Simulation summary

| Formula | Space group | Case | Method | Remark | Result |
|---|---|---|---|---|---|
| CuTa | Cmmm, #65 | constrained to the TaAl lattice | PBEsol | - | resistivity ρ at 300 K 24 μΩ-cm |
| H₆NaRb₂Rh | P3̄m1, #164 | - | BLYP | - | static dielectric constant κ 7 |
| Al₂CuPtRu₂ | C2, #5 | - | HSE03+SOC | - | average volume per atom 14 Å³ per atom |
| Hg₂MgSTe₃Zn | Cm, #8 | - | r2SCAN | - | me* 0.09 m_e |
| Au₃MgMnSn | R3m, #160 | - | SevenNet-0 (machine-learned potential) | not the ground state | E_f -0.2 eV/atom |
| AgBaPdSr | Amm2, #38 | - | HSE03 | - | calculated energy band gap 0.0 eV |
| Au₂BrCs₃ | Immm, #71 | - | r2SCAN | - | lowest Γ-point phonon frequency excluding acoustic modes (imaginary reported as negative) 24.84 cm^-1 |
| SrPdAg4 | F-43m | - | r2SCAN | - | total EPC strength λ 0.434; mean free path of electrons at 300 K 8.691 nm |
| GaHKP | P3m1, #156 | - | HSE06 | - | calculated energy band gap 2.8 eV |
| Ge₅SSe₄ | C2/m, #12 | - | HSE06 | - | calculated energy band gap 0.2 eV |
| Ga₂PoS₄ | I4/m, #87 | - | r²SCAN+D3(BJ) | - | E_f -0.7 eV/atom |
| Sn7Se2Te5 | C2/m | - | PBEsol | - | mass density 6.498 g/cm^3; mean nearest-neighbour distance 3.048 angstrom; lattice constant a 14.56 angstrom; b-axis lattice constant 4.384 angstrom; length of lattice vector c 13.10 angstrom; β (conventional cell) 96.16 ° |
| Hf₂NTi | P6₃/mmc, #194 | - | LDA | - | average volume per atom 15 Å³ per atom |
| TiNb2CN2 | Cm | - | rev-vdW-DF2 | - | calculated energy band gap 0.0 eV |
| Zn7S3Te4 | Imm2 | - | PBEsol | - | lowest Γ-point phonon frequency excluding acoustic modes (imaginary reported as negative) 36.62 cm^-1 |
| Ba₂LaO₆Ru | R3̄, #148 | biaxially strained by -0.75% in the (0001) plane | PBEsol | not the ground state; doubtful: the gap is so narrow that the bands may be crossed or inverted | calculated energy band gap 0.1 eV |
| FePd₂RuTi₈ | I4/mmm, #139 | - | PBEsol+DMFT | - | max. long-lived d moment (PM state) 0.210 μ_B; highest instantaneous on-site magnetic moment of the d electrons 1.731 μ_B; quasiparticle mass renormalization 1.192 |
| Hg₃MgSeTe₃ | R3m, #160 | - | r2SCAN | - | hole conductivity effective mass (directional harmonic mean) 0.117 m_e |
| HfS₂Se₂V | C2/m, #12 | - | PBEsol+SOC | - | total magnetic moment per atom 0.2 μB/atom |
| TiTaNb2W4 | C2/m | - | PET-OMat-S (machine-learned potential) | without LO-TO splitting | highest-frequency Γ mode without LO–TO splitting 267 cm^-1 |
| BaGe₂O₆Pb | Fm3̄m, #225 | - | PBEsol | - | average volume per atom 12 Å³ per atom |
| Ba₃In₂O₆ | I4/mmm, #139 | uniaxially strained by +1% along [110] | PBEsol | - | E_strained − E_unstrained 0.826 meV atom⁻¹; tension-positive uniaxial stress 1.548 GPa |
| Ag₄GeNi₄ | I4/mmm, #139 | - | MACE-MPA-0 (machine-learned potential) | - | E_f 0.2 eV/atom |
| BrC₂KN₂ | C2/m, #12 | - | r2SCAN | - | calculated lowest direct band-gap energy E_dir 5.853 eV |